First-principles data

According to transition-state theory on rev-vdW-DF2//r²SCAN+rVV10, the reaction MoCl5 → MoCl4* + Cl* at a full inhibitor layer of (dimethylamino)trimethylsilane (bound by SiMe3(NMe2) + H* → SiC3H9* + C2H7N; 2.5 per nm²), less one molecule per cell, on amorphous HfO2 with 6.7 OH per 100 Å² of surface (1.19 nm² surface unit cell, gas-phase pressure of 10 Pa) (remark: not checked against measurements; one patch of a glass that a learned potential made; with estimated vibrations) has a log10 of the rate constant from the adsorbed state in s⁻¹ at 400 °C of 0.5.
At the transition-state theory on optB88-vdW//r²SCAN+rVV10 level, the reaction [C6H6N]* + MoO2Cl2 → Cl* + [C6H6N]MoO2Cl at a full inhibitor layer of aniline (bound by aniline + OH* → C6H6N* + H2O; 3.4 per nm²), less one molecule per cell, on amorphous SiO2 with 4.1 OH per 100 Å² of surface (1.45 nm² surface unit cell, gas-phase pressure of 10 Pa) (remark: not checked against measurements; one patch of a glass that a learned potential made; the slab has a lower form; with estimated vibrations) shows a log10 of the rate constant from the adsorbed state in s⁻¹ at 400 °C of 1.4.
At the transition-state theory on optB88-vdW//r²SCAN+rVV10 level, the reaction [CH3O3S]* + Hf(NMe2)4 → NMe2* + [CH3O3S]Hf(NMe2)3* (Hf(NMe2)4 = tetrakis(dimethylamido)hafnium) at a full inhibitor layer of methanesulfonic acid (bound by MeSO3H → CH3SO3* + ½ H2; 6.1 per nm²) on bare W(110) (1.48 nm² cell, gas at 10 Pa) (remark: not checked against measurements; an inhibitor lifts off the surface, over an unknown barrier; from a constrained structure, not a true saddle; includes a rearrangement of the surface; with estimated vibrations) shows a log10 of the rate constant from the adsorbed state in s⁻¹ at 250 °C of -57.0.
At the transition-state theory on rev-vdW-DF2//r²SCAN+rVV10 level, the reaction MoCl5 → MoCl4* + Cl* at a full inhibitor layer of butanal (bound by butanal → C4H7O* + ½ H2; 5.6 per nm²), less one molecule per cell, on clean TiN (100) facet (1.78 nm² surface unit cell, gas-phase pressure of 10 Pa) (remark: not checked against measurements; from a constrained structure, not a true saddle; its electronic state is in doubt; the adsorbed precursor is ionized, so this holds only at about one per cell; with estimated vibrations) shows a log10 of the rate constant from the adsorbed state in s⁻¹ at 400 °C of 5.8.